With GGA-PBE, we obtain for 3C-silicon carbide a ΔE relative to R3m of 0.51 meV atom⁻¹.